{"formula": "orthorhombic Ta2W2CN3", "sg": "#35", "case": "neutral nitrogen-site vacancy (VN) (next to 4 Ta and 2 W), relative to the pure elements, supercell of 32 atoms", "xc": "LDA", "formation energy E_f [eV]": 4.25}
{"formula": "monoclinic Cu2In2S3Se", "sg": "#5", "case": "neutral antisite selenium on the sulfur sublattice (SeS) (site 1 of 2), relative to the pure elements, supercell of 32 atoms", "xc": "LDA", "formation energy E_f [eV]": 0.47}
{"formula": "TaSbO5", "sg": "Pm", "case": "neutral O vacancy (next to 2 Sb and 1 Ta), 28-atom cell, from the pure elements", "xc": "PBE", "remark": "doubtful: it includes the strain energy of another functional's geometry", "formation energy E_f [eV]": 3.16}
{"formula": "Ga2NP", "sg": "P3m1", "case": "neutral N-on-P antisite (site 2 of 3), 36-atom cell, from the pure elements", "xc": "revPBE+D3(BJ)", "remark": "doubtful: it includes the strain energy of another functional's geometry", "formation energy E_f [eV]": -1.11}
{"formula": "orthorhombic BiSI", "sg": "#62", "case": "neutral sulfur-site vacancy (VS), relative to the pure elements, supercell of 24 atoms", "xc": "AM05", "remark": "doubtful: it includes the strain energy of another functional's geometry", "formation energy E_f [eV]": 1.21}
{"formula": "rhombohedral ordered Sn0.1Si0.4Ge0.5", "sg": "#160", "case": "neutral germanium-site vacancy (VGe) (site 4 of 5), relative to the pure elements, supercell of 30 atoms", "xc": "PBEsol", "formation energy E_f [eV]": 2.47}
{"formula": "trigonal Mg3CdZn2O6", "sg": "#156", "case": "neutral antisite zinc on the magnesium sublattice (ZnMg) (site 2 of 3), relative to the pure elements, supercell of 36 atoms", "xc": "WC", "remark": "doubtful: it includes the strain energy of another functional's geometry", "formation energy E_f [eV]": 2.43}
{"formula": "tetragonal ordered Hf0.75Zr0.25O2", "sg": "#121", "case": "neutral lithium interstitial (Li_i), relative to the pure elements, supercell of 24 atoms", "xc": "LDA", "remark": "doubtful: it includes the strain energy of another functional's geometry", "formation energy E_f [eV]": 1.48}